Sc₅Se₄S₂ (C2/m) / r2SCAN / ΔEf -2.03 eV atom⁻¹
SbAsO₄ (P2₁/m) / r2SCAN+rVV10 / ΔEf -1.41 eV atom⁻¹
Zn₄H₂SeBr₄ (Cmc2₁) / HSE06 / ΔEf -0.69 eV atom⁻¹
In₂(PCl₃)(PF₆)₂ (R3) / r2SCAN+rVV10 / ΔEf -2.27 eV atom⁻¹
K3NaMg2Si2O8 (P-4) / r2SCAN+rVV10 / ΔEf -2.69 eV atom⁻¹
Cr₄Ti₅GeO₁₈ (P1) / r2SCANh / ΔEf -2.87 eV atom⁻¹
Mg3Hf5N8 (R-3m) / r2SCAN / ΔEf -1.73 eV atom⁻¹
Zn₂GaPS₂ (Cmc2₁) / r2SCAN / ΔEf -0.78 eV atom⁻¹
Sc₃B₃N (P3̄m1) / r2SCAN / ΔEf -1.19 eV atom⁻¹
titanium niobium sulfide TiNbS₃ (P3m1) / r2SCAN / ΔEf -1.42 eV atom⁻¹
gamma-BiB3O6 (P21/c) / r2SCAN / ΔEf -2.28 eV atom⁻¹
Y2Rh3Cu (R-3m) / PBEsol / ΔEf -0.63 eV atom⁻¹